Relaxed structures from a DFT study of Ga on Hf's site near the interface of amorphous HfO2 on amorphous InGaZn4O7

They can include metastable forms and reference structures, such as a clean host or a free molecule. Learned potentials proposed many of the starting structures, and made any amorphous part.

A periodic cell (Ga12Hf39In11O157Zn44, charge +3), relaxed in r2SCAN:
263
Lattice="11 0 0 0 11 0 0 0 26.5684" pbc="T T T"
O 4.407 8.594 0.141
O 10.942 7.112 0.549
O 2.949 6.469 0.676
In 1.441 2.509 0.84
O 9.711 9.489 0.868
O 6.742 8.942 0.964
Zn 0.153 10.775 1.039
Zn 7.345 7.097 1.127
O 6.181 5.536 1.317
Zn 5.928 1.781 1.425
O 1.891 9.97 1.4
O 1.268 4.466 1.476
Zn 2.872 8.355 1.464
O 5.19 10.97 1.509
In 7.99 10.49 1.604
O 10.845 1.557 2.014
Zn 4.422 6.008 1.986
Zn 3.333 0.062 2.125
Zn 10.158 7.914 2.182
O 7.79 1.441 2.278
O 2.623 1.849 2.459
O 5.383 3.242 2.54
Zn 5.518 9.14 2.567
O 8.876 4.119 2.684
Zn 6.914 4.355 2.715
Ga 9.29 2.352 2.776
O 8.41 7.25 2.784
O 4.231 7.785 2.891
Zn 1.46 5.169 3.22
O 3.452 5.399 3.612
O 0.104 6.508 3.643
O 7.049 9.96 3.589
Zn 0.978 1.832 3.707
In 3.72 3.205 3.737
O 10.246 9.169 3.911
O 4.003 10.554 3.974
In 9.043 5.712 4.126
Zn 5.787 0.242 4.393
O 1.705 3.518 4.432
O 9.949 1.87 4.511
Zn 8.216 8.728 4.52
O 7.072 4.869 4.621
Ga 3.599 7.016 4.64
O 2.187 8.35 4.561
Zn 10.151 10.936 4.731
Ga 0.401 7.954 4.764
O 5.026 2.066 5.018
O 1.278 0.299 5.081
Ga 2.745 10.027 5.151
Zn 6.38 3.342 5.505
O 8.245 7.182 5.673
O 5.055 7.378 5.715
Zn 1.046 4.689 5.913
O 10.043 4.965 5.864
Zn 9.567 3.066 6.109
Zn 6.517 6.129 6.111
O 8.88 10.363 6.095
O 2.394 6.099 6.244
O 6.002 10.853 6.385
Ga 1.182 1.358 6.632
O 0.081 7.928 6.571
O 7.77 2.417 6.732
Zn 5.361 8.984 6.747
Zn 4.67 1.312 6.768
Ga 7.692 0.498 6.935
O 0.463 3.005 6.924
O 5.353 4.516 6.876
O 3.298 9.499 6.872
In 9.462 6.572 7.336
O 2.85 1.139 7.395
Zn 10.209 9.565 7.375
Zn 3.702 5.301 7.49
Zn 1.983 7.669 7.546
O 0.083 0.315 7.691
O 7.612 5.539 7.972
In 6.579 3.665 8.438
O 6.346 8.353 8.359
O 5.215 2.037 8.51
Ga 2.661 10.469 8.451
O 7.699 0.282 8.75
Zn 0.633 3.892 8.721
O 10.683 5.58 8.744
O 3.479 6.909 8.841
O 9.401 8.394 8.756
O 1.451 9.103 8.827
O 2.602 4.159 8.885
Zn 3.304 2.368 9.211
Ga 0.223 0.935 9.432
Zn 4.622 8.37 9.44
Zn 5.751 0.545 9.601
In 6.726 6.478 9.615
O 4.189 10.265 9.592
O 2.032 0.788 9.822
O 10.662 2.606 9.815
In 7.715 9.358 9.802
O 5.337 4.909 10.033
In 10.944 8.944 10.31
Zn 8.264 1.368 10.435
O 7.358 3.131 10.422
In 3.278 5.527 10.448
O 10.102 10.882 10.389
Ga 10.271 5.927 10.477
O 8.415 6.137 10.89
O 6.024 8.017 10.869
O 4.054 2.112 11.065
O 0.531 7.119 11.097
O 6.891 10.996 11.09
Zn 5.569 3.377 11.378
O 8.925 8.88 11.518
In 3.3 10.995 11.502
Zn 8.402 4.284 11.65
O 10.402 4.561 11.735
Zn 10.757 2.636 11.77
O 1.572 9.807 11.948
O 2.28 4.6 12.08
O 3.692 6.9 12.123
Zn 2.043 7.962 12.206
O 9.073 1.607 12.306
Zn 9.419 10.637 12.252
Zn 2.742 2.684 12.41
Zn 8.277 7.396 12.558
Ga 5.154 7.963 12.569
O 4.692 9.769 12.613
Zn 6.388 10.803 12.935
O 1.011 1.836 12.974
Zn 0.545 5.465 13.073
O 5.132 4.039 13.177
O 3.65 0.931 13.48
O 6.516 7.062 13.456
O 8.162 4.121 13.58
Zn 3.481 5.164 13.603
Zn 1.036 10.877 13.691
O 6.512 1.639 13.77
O 1.371 7.123 13.815
Ga 8.249 2.287 13.867
O 9.528 6.67 13.885
O 10.185 9.995 13.91
Zn 6.463 5.112 13.997
Zn 10.713 8.136 14.314
O 7.111 9.623 14.312
O 2.957 3.208 14.377
O 10.922 4.272 14.636
Zn 4.065 10.272 14.581
Hf 4.81 2.272 14.71
O 4.472 8.261 14.759
O 2.169 9.74 14.895
Hf 1.124 2.706 14.978
O 9.286 1.537 15.198
Hf 9.257 5.248 15.33
O 3.123 5.771 15.44
Hf 8.695 10.363 15.374
Hf 2.556 7.716 15.464
O 0.93 0.868 15.606
O 7.245 5.914 15.634
Hf 6.477 7.869 15.562
O 4.73 0.689 15.995
O 5.117 3.774 16.067
O 8.437 8.367 16.118
O 0.598 8.037 16.157
O 8.188 3.762 16.261
O 7.47 0.532 16.519
O 10.159 10.054 16.692
O 1.843 3.324 16.79
Hf 1.263 10.268 16.861
O 5.823 9.148 17.043
Hf 3.394 4.655 17.146
O 9.813 6.014 17.113
O 5.372 6.625 17.052
O 2.86 8.791 17.227
Hf 8.704 2.064 17.26
Hf 6.602 4.778 17.412
Hf 10.048 8.021 17.466
Hf 5.794 0.134 17.712
O 1.964 0.684 18.04
O 10.26 3.504 18.112
Hf 4.475 8.03 18.229
O 10.201 1.042 18.292
O 2.934 6.239 18.309
O 7.293 2.965 18.399
Hf 0.955 2.305 18.488
O 4.897 4.325 18.524
O 0.287 9.374 18.647
O 7.713 5.877 18.783
O 7.577 0.377 18.918
O 8.718 8.664 18.915
O 5.186 1.64 19.077
O 4.774 9.966 19.076
O 2.357 3.777 19.196
Hf 9.603 5.125 19.207
O 0.253 6.794 19.315
Hf 9.396 10.577 19.546
O 5.623 7.418 19.842
Hf 4.202 3.157 20.076
Hf 1.874 5.649 20.076
Hf 7.201 1.992 20.325
Hf 7.653 7.646 20.278
O 8.673 3.653 20.438
Hf 1.088 8.752 20.351
O 0.722 1.963 20.496
O 2.417 10.25 20.503
O 2.765 7.542 20.621
Ga 4.317 10.827 20.639
O 10.99 4.637 20.734
O 9.017 1.135 20.817
O 8.985 6.385 20.991
O 10.902 10.328 21.041
O 3.463 1.501 21.137
O 5.898 3.42 21.112
O 3.571 4.965 21.192
O 6.115 0.467 21.286
O 8.364 9.534 21.266
Hf 10.113 2.713 21.526
Hf 4.681 7.426 21.669
Hf 1.672 0.645 21.805
O 4.655 9.443 21.946
O 6.722 8.016 22.144
O 10.981 7.982 22.061
O 1.402 5.925 22.328
Hf 10.248 5.889 22.488
O 5.825 5.91 22.62
Hf 6.571 10.069 22.64
O 7.799 2.469 22.681
Hf 9.896 9.841 22.82
O 10.89 1.139 22.921
O 1.779 3.245 22.949
Hf 6.534 4.06 22.949
O 1.688 9.717 23.007
Hf 2.98 4.713 23.137
O 10.335 3.902 23.185
O 3.568 7.168 23.361
O 8.309 5.426 23.523
Hf 1.554 7.705 23.458
O 4.647 3.504 23.64
O 8.285 10.846 23.551
O 2.397 0.986 23.779
O 8.876 8.207 23.75
Hf 7.117 7.098 24.083
O 5.744 0.603 24.189
Hf 0.59 2.443 24.457
O 10.982 6.706 24.485
O 6.059 8.879 24.488
Hf 7.734 1.441 24.641
O 10.808 9.648 24.717
Hf 4.071 1.872 24.809
Zn 9.147 4.069 24.844
O 2.472 5.629 24.902
O 7.197 3.533 24.989
Hf 1.865 10.416 25.008
O 9.542 2.113 25.077
O 5.617 6.089 25.245
O 2.192 8.399 25.269
Hf 3.909 7.118 25.488
O 2.441 2.868 25.603
Hf 9.863 8.095 25.639
O 0.01 4.068 25.718
O 3.698 0.03 25.755
O 8.154 7.067 25.925
O 0.805 0.874 26.021
Hf 5.562 10.15 26.044
O 7.302 0.319 26.299
Zn 5.939 4.412 26.261
O 5.207 2.595 26.35
Hf 1.083 5.63 26.412

A periodic cell (Ga12Hf39In11O157Zn44, charge +2, net moment 1 μB), relaxed in r2SCAN:
263
Lattice="11 0 0 0 11 0 0 0 26.5684" pbc="T T T"
O 4.383 8.624 0.162
O 10.962 7.116 0.514
O 2.976 6.468 0.628
O 9.73 9.494 0.818
In 1.479 2.487 0.873
O 6.778 8.971 0.906
Zn 7.348 7.11 1.112
Zn 0.188 10.761 1.064
O 6.191 5.545 1.288
Zn 5.906 1.804 1.445
O 1.298 4.463 1.481
Zn 2.869 8.348 1.475
O 1.869 9.942 1.543
O 5.176 10.988 1.525
In 8.007 10.506 1.572
O 10.87 1.551 2.023
Zn 4.438 5.995 1.954
Zn 3.336 0.041 2.189
Zn 10.191 7.912 2.155
O 7.811 1.438 2.289
O 2.639 1.842 2.496
Zn 5.553 9.132 2.516
O 5.399 3.258 2.572
O 8.917 4.119 2.657
Zn 6.941 4.367 2.676
Ga 9.311 2.354 2.765
O 8.446 7.252 2.765
O 4.261 7.782 2.869
Zn 1.478 5.165 3.229
O 3.459 5.411 3.6
O 0.126 6.512 3.633
O 7.068 9.952 3.57
Zn 0.993 1.827 3.731
In 3.745 3.21 3.745
O 10.268 9.173 3.892
O 4.024 10.552 4.025
In 9.07 5.697 4.105
Zn 5.816 0.237 4.38
O 1.728 3.516 4.445
Zn 8.225 8.662 4.416
O 9.967 1.871 4.506
O 7.115 4.872 4.605
Ga 3.638 7.037 4.588
O 2.208 8.342 4.57
Zn 10.146 10.934 4.708
Ga 0.416 7.958 4.753
O 5.048 2.054 5.031
O 1.288 0.287 5.1
Ga 2.753 10.017 5.173
Zn 6.386 3.359 5.456
O 8.3 7.188 5.657
O 5.067 7.372 5.699
Zn 1.07 4.671 5.921
O 10.076 4.951 5.854
Zn 9.581 3.059 6.096
Zn 6.551 6.138 6.064
O 8.922 10.408 6.118
O 2.395 6.078 6.263
O 6.029 10.847 6.385
O 0.111 7.937 6.567
Ga 1.203 1.334 6.652
O 7.786 2.418 6.739
Zn 5.399 8.985 6.694
Zn 4.69 1.303 6.77
Ga 7.707 0.502 6.945
O 0.468 2.974 6.933
O 5.391 4.502 6.873
O 3.302 9.479 6.894
In 9.503 6.558 7.306
O 2.874 1.128 7.42
Zn 3.738 5.283 7.448
Zn 10.204 9.554 7.356
Zn 2.011 7.651 7.535
O 0.167 0.25 7.736
O 7.687 5.491 7.957
O 6.388 8.335 8.3
In 6.633 3.626 8.393
O 5.253 2.017 8.514
Ga 2.667 10.444 8.471
Zn 0.665 3.889 8.71
O 10.722 5.585 8.746
O 7.715 0.27 8.765
O 3.535 6.877 8.814
O 9.423 8.385 8.761
O 2.63 4.138 8.875
O 1.515 9.036 8.892
Zn 3.326 2.343 9.202
Zn 4.655 8.36 9.348
Ga 0.255 0.917 9.458
In 6.761 6.453 9.538
Zn 5.762 0.528 9.614
O 4.216 10.238 9.599
O 10.699 2.596 9.807
In 7.731 9.348 9.787
O 2.056 0.748 9.852
O 5.383 4.897 10.029
In 10.951 8.931 10.302
O 7.389 3.1 10.418
In 3.327 5.502 10.416
O 10.124 10.88 10.423
Zn 8.272 1.327 10.467
Ga 10.277 5.918 10.47
O 6.094 8.006 10.783
O 8.42 6.133 10.881
O 4.049 2.099 11.054
O 6.893 10.975 11.118
O 0.499 7.117 11.154
Zn 5.569 3.327 11.307
O 8.931 8.887 11.52
In 3.344 10.965 11.52
Zn 8.403 4.277 11.625
Zn 10.755 2.633 11.749
O 10.398 4.556 11.736
O 2.296 4.597 12.046
O 1.587 9.806 11.995
O 3.716 6.902 12.069
Zn 2.073 7.959 12.183
O 9.103 1.572 12.34
Zn 9.46 10.607 12.294
Zn 2.698 2.66 12.403
Ga 5.195 7.955 12.413
Zn 8.279 7.394 12.522
O 4.713 9.707 12.636
O 0.982 1.826 12.973
Zn 0.645 5.437 13.021
Zn 6.403 10.768 12.972
O 5.108 3.974 13.131
O 3.693 0.916 13.446
O 6.479 7.067 13.414
O 8.153 4.137 13.573
Zn 3.447 5.078 13.599
Zn 1.086 10.811 13.721
O 6.597 1.617 13.808
O 1.431 7.118 13.81
Ga 8.316 2.296 13.879
Zn 6.422 5.089 13.904
O 9.434 6.752 13.946
O 10.169 9.94 13.982
Zn 10.78 8.071 14.335
O 2.854 3.187 14.447
O 7.092 9.575 14.381
Hf 4.777 2.248 14.579
O 10.992 4.421 14.624
Zn 4.101 10.287 14.644
Hf 0.923 2.621 14.958
O 4.525 8.306 14.975
O 2.233 9.688 14.963
O 9.613 2.046 15.201
Hf 9.242 5.237 15.268
O 3.187 5.745 15.414
Hf 2.599 7.692 15.477
Hf 6.452 7.804 15.494
Hf 8.739 10.137 15.478
O 0.923 0.746 15.564
O 7.115 5.885 15.556
O 4.84 0.764 15.989
O 5.068 3.73 15.993
O 0.652 7.962 16.183
O 8.354 8.318 16.231
O 7.756 0.625 16.419
O 8.104 3.897 16.387
O 1.739 3.157 16.785
O 10.202 9.944 16.825
Hf 3.296 4.404 16.94
Hf 1.277 10.214 16.879
O 9.708 6.009 17.048
O 5.386 6.714 17.141
O 6.092 9.509 17.098
Hf 8.87 2.207 17.173
O 2.899 8.683 17.332
Hf 6.497 4.8 17.355
Hf 10.178 7.899 17.586
Hf 6.049 0.675 17.654
O 10.321 3.542 17.977
O 1.899 0.635 18.064
O 5.203 9.567 18.092
O 7.028 2.508 18.174
O 2.782 5.991 18.17
O 10.117 1.058 18.361
O 4.779 4.211 18.426
Hf 4.081 7.507 18.442
Hf 0.887 2.232 18.545
O 7.619 5.712 18.745
O 0.451 9.23 18.746
O 8.772 8.584 18.929
O 7.463 0.133 19.07
Hf 9.535 5.077 19.124
O 0.143 6.587 19.126
O 4.935 1.33 19.282
O 2.247 3.694 19.259
Hf 9.37 10.536 19.556
O 5.621 7.472 19.837
Hf 4.151 3.235 20.117
Hf 1.706 5.54 20.071
O 8.686 3.462 20.171
O 2.874 7.532 20.323
Hf 7.66 7.698 20.334
Hf 7.224 1.907 20.372
Hf 1.284 8.952 20.494
O 2.584 10.45 20.462
O 0.635 1.996 20.56
O 10.891 4.62 20.741
Ga 4.377 0.169 20.776
O 8.979 1.013 20.906
O 8.939 6.344 20.919
O 5.927 3.441 21.027
O 10.959 10.413 21.035
O 3.513 4.965 21.129
O 3.413 1.729 21.342
O 8.428 9.463 21.263
O 6.123 0.585 21.489
Hf 9.975 2.699 21.579
Hf 4.712 7.483 21.688
O 4.716 9.539 21.758
Hf 1.65 0.768 21.854
O 10.968 8.032 22.025
O 1.394 6.001 22.223
O 6.689 8.054 22.187
Hf 10.197 5.893 22.455
O 7.874 2.586 22.575
O 5.722 5.914 22.58
Hf 9.855 9.922 22.788
Hf 6.517 10.102 22.787
Hf 6.532 4.104 22.922
O 1.776 9.712 22.882
O 10.867 1.16 22.957
O 1.742 3.334 23.009
Hf 2.98 4.753 23.121
O 10.272 3.95 23.18
O 3.505 7.288 23.289
O 8.248 5.525 23.411
Hf 1.464 7.728 23.493
O 8.254 10.942 23.518
O 4.627 3.524 23.618
O 2.353 1.041 23.799
O 8.779 8.35 23.808
Hf 7.1 7.102 24.109
O 5.712 0.584 24.23
O 10.889 6.711 24.431
Hf 0.548 2.487 24.5
O 5.929 8.879 24.5
O 10.87 9.596 24.611
Hf 7.744 1.526 24.68
O 2.411 5.741 24.824
Hf 4.059 1.93 24.859
O 7.189 3.595 24.91
Zn 9.139 4.161 24.886
Hf 1.862 10.457 24.967
O 9.538 2.1 25.087
O 5.576 6.116 25.215
O 2.18 8.453 25.265
Hf 3.906 7.206 25.454
O 2.406 2.925 25.629
Hf 9.833 8.118 25.625
O 10.975 4.116 25.726
O 3.656 0.058 25.769
O 8.182 7.002 25.9
O 0.815 0.858 26.037
Hf 5.535 10.195 26.099
Zn 5.928 4.418 26.238
O 7.301 0.373 26.294
O 5.169 2.599 26.353
Hf 1.103 5.625 26.423

A periodic cell (Ga12Hf39In11O157Zn44, net moment 1 μB), relaxed in r2SCAN:
263
Lattice="11 0 0 0 11 0 0 0 26.5684" pbc="T T T"
O 4.394 8.622 0.149
O 10.963 7.112 0.507
O 2.984 6.466 0.625
O 9.736 9.492 0.806
In 1.481 2.491 0.87
O 6.783 8.971 0.901
Zn 7.354 7.109 1.105
Zn 0.186 10.766 1.062
O 6.195 5.546 1.281
Zn 5.905 1.802 1.441
O 1.301 4.469 1.472
Zn 2.885 8.35 1.476
O 1.886 9.95 1.484
O 5.179 10.986 1.509
In 8.013 10.506 1.57
O 10.868 1.556 2.014
Zn 4.445 5.994 1.96
Zn 3.34 0.045 2.178
Zn 10.19 7.91 2.153
O 7.812 1.445 2.269
O 2.638 1.841 2.492
Zn 5.558 9.133 2.518
O 5.385 3.265 2.55
O 8.911 4.125 2.65
Zn 6.932 4.363 2.68
Ga 9.308 2.36 2.764
O 8.443 7.257 2.756
O 4.263 7.782 2.866
Zn 1.473 5.17 3.224
O 3.458 5.411 3.591
O 0.122 6.522 3.617
O 7.07 9.961 3.562
Zn 0.99 1.831 3.73
In 3.746 3.213 3.752
O 10.27 9.181 3.878
O 4.022 10.553 4.012
In 9.059 5.707 4.105
Zn 5.815 0.24 4.386
O 1.719 3.525 4.431
Zn 8.229 8.688 4.439
O 9.963 1.876 4.5
O 2.205 8.35 4.548
O 7.104 4.877 4.6
Ga 3.626 7.026 4.605
Ga 0.415 7.964 4.746
Zn 10.148 10.938 4.715
O 5.051 2.056 5.024
O 1.284 0.289 5.094
Ga 2.755 10.02 5.169
Zn 6.394 3.359 5.475
O 8.298 7.195 5.65
O 5.074 7.378 5.688
O 10.075 4.962 5.847
Zn 1.071 4.683 5.915
Zn 9.581 3.067 6.1
Zn 6.548 6.137 6.079
O 8.91 10.385 6.105
O 2.411 6.092 6.237
O 6.024 10.847 6.383
Ga 1.198 1.342 6.649
O 0.114 7.94 6.559
O 7.79 2.414 6.733
Zn 5.391 8.983 6.706
Zn 4.691 1.312 6.77
Ga 7.708 0.498 6.942
O 0.473 2.99 6.924
O 5.377 4.497 6.873
O 3.299 9.473 6.888
In 9.495 6.568 7.31
O 2.869 1.119 7.409
Zn 10.214 9.559 7.362
Zn 3.726 5.281 7.462
Zn 2.012 7.665 7.531
O 0.123 0.286 7.721
O 7.671 5.507 7.943
O 6.374 8.339 8.314
In 6.625 3.629 8.402
O 5.239 2.017 8.518
Ga 2.67 10.451 8.472
Zn 0.654 3.896 8.709
O 10.706 5.587 8.75
O 7.709 0.274 8.765
O 3.505 6.888 8.82
O 9.422 8.394 8.76
O 2.62 4.143 8.871
O 1.485 9.066 8.865
Zn 3.32 2.351 9.21
Zn 4.647 8.355 9.368
Ga 0.246 0.927 9.453
In 6.749 6.45 9.548
Zn 5.756 0.528 9.615
O 4.207 10.238 9.607
O 2.05 0.759 9.845
O 10.69 2.606 9.808
In 7.724 9.348 9.792
O 5.357 4.903 10.035
In 10.949 8.94 10.309
O 7.373 3.118 10.433
In 3.302 5.508 10.428
O 10.122 10.888 10.425
Zn 8.251 1.346 10.468
Ga 10.266 5.923 10.477
O 6.076 8.003 10.805
O 8.409 6.142 10.888
O 4.04 2.109 11.064
O 0.507 7.119 11.136
O 6.885 10.979 11.123
Zn 5.556 3.347 11.329
O 8.923 8.891 11.528
In 3.345 10.969 11.53
Zn 8.383 4.293 11.652
O 10.381 4.561 11.745
Zn 10.738 2.638 11.751
O 1.588 9.803 11.985
O 2.267 4.601 12.059
O 3.711 6.89 12.11
Zn 2.066 7.953 12.189
O 9.082 1.591 12.339
Zn 9.434 10.627 12.285
Zn 2.685 2.666 12.404
Ga 5.191 7.949 12.446
Zn 8.245 7.407 12.536
O 4.703 9.703 12.659
O 0.967 1.826 12.973
Zn 0.61 5.436 13.044
Zn 6.392 10.771 12.982
O 5.102 3.997 13.153
O 3.687 0.919 13.455
O 6.471 7.08 13.462
O 8.131 4.145 13.597
Zn 3.437 5.096 13.602
Zn 1.079 10.821 13.711
O 6.576 1.627 13.803
O 1.4 7.116 13.806
Ga 8.298 2.301 13.894
O 9.441 6.728 13.912
Zn 6.403 5.115 13.961
O 10.173 9.962 13.962
Zn 10.745 8.087 14.303
O 2.842 3.185 14.436
O 7.089 9.588 14.39
Hf 4.769 2.253 14.595
O 10.941 4.388 14.64
Zn 4.098 10.285 14.665
Hf 0.933 2.627 14.961
O 4.51 8.311 15.025
O 2.217 9.694 14.953
O 9.563 1.925 15.208
Hf 9.216 5.261 15.282
O 3.14 5.747 15.424
Hf 2.567 7.699 15.482
Hf 8.738 10.182 15.456
O 0.944 0.763 15.567
O 7.122 5.912 15.616
Hf 6.434 7.851 15.59
O 4.836 0.759 15.982
O 5.058 3.758 15.991
O 0.597 7.973 16.143
O 8.417 8.32 16.182
O 8.109 3.86 16.344
O 7.697 0.6 16.438
O 1.741 3.191 16.789
O 10.192 9.984 16.811
Hf 1.267 10.222 16.874
Hf 3.304 4.444 16.978
O 9.716 6.006 17.071
Hf 8.816 2.17 17.197
O 5.335 6.656 17.158
O 2.777 8.645 17.33
O 6.259 9.355 17.268
Hf 6.511 4.734 17.38
Hf 10.148 7.925 17.551
Hf 5.999 0.44 17.655
O 10.294 3.536 17.996
O 1.899 0.642 18.063
O 5.071 9.612 18.139
O 7.046 2.569 18.213
O 2.814 6.014 18.213
O 10.134 1.066 18.359
O 4.787 4.173 18.442
Hf 4.128 7.604 18.42
Hf 0.889 2.243 18.532
O 7.633 5.708 18.747
O 0.393 9.27 18.74
O 8.771 8.598 18.926
O 7.531 0.197 19.062
Hf 9.557 5.088 19.128
O 0.172 6.622 19.145
O 4.94 1.292 19.262
O 2.263 3.693 19.255
Hf 9.398 10.543 19.549
O 5.638 7.434 19.843
Hf 4.162 3.194 20.11
Hf 1.751 5.554 20.052
O 8.693 3.491 20.224
Hf 7.247 1.912 20.342
O 2.896 7.542 20.33
Hf 7.663 7.695 20.312
Hf 1.267 8.914 20.449
O 2.58 10.406 20.446
O 0.662 1.986 20.556
Ga 4.392 0.126 20.731
O 10.92 4.625 20.735
O 9.009 1.021 20.913
O 8.956 6.358 20.917
O 5.926 3.417 21.036
O 10.983 10.398 21.046
O 3.533 4.946 21.127
O 3.428 1.681 21.338
O 8.434 9.47 21.262
O 6.146 0.563 21.454
Hf 10.007 2.696 21.571
Hf 4.724 7.476 21.677
Hf 1.665 0.731 21.846
O 4.724 9.526 21.756
O 10.983 8.03 22.021
O 1.418 6.006 22.22
O 6.704 8.049 22.175
Hf 10.22 5.889 22.439
O 7.88 2.569 22.606
O 5.739 5.909 22.585
Hf 9.864 9.918 22.783
Hf 6.538 10.102 22.761
Hf 6.548 4.092 22.916
O 1.8 9.71 22.904
O 10.886 1.153 22.955
O 1.766 3.337 23.014
Hf 3.002 4.755 23.113
O 10.294 3.946 23.175
O 3.523 7.279 23.292
O 8.268 5.518 23.404
Hf 1.485 7.729 23.483
O 8.269 10.931 23.523
O 4.644 3.521 23.616
O 2.353 1.036 23.801
O 8.798 8.336 23.795
Hf 7.111 7.096 24.092
O 5.726 0.586 24.213
O 10.909 6.708 24.425
Hf 0.568 2.479 24.491
O 5.955 8.878 24.489
O 10.875 9.597 24.611
Hf 7.757 1.529 24.666
Hf 4.069 1.922 24.844
O 2.43 5.728 24.825
O 7.202 3.601 24.917
Zn 9.156 4.157 24.873
Hf 1.872 10.448 24.979
O 9.551 2.099 25.082
O 5.588 6.116 25.212
O 2.182 8.438 25.267
Hf 3.916 7.196 25.453
O 2.422 2.914 25.63
Hf 9.844 8.113 25.616
O 10.992 4.112 25.719
O 3.675 0.05 25.752
O 8.188 7.004 25.891
O 0.821 0.86 26.032
Hf 5.554 10.189 26.084
Zn 5.937 4.413 26.238
O 7.313 0.364 26.282
O 5.18 2.59 26.338
Hf 1.112 5.628 26.414
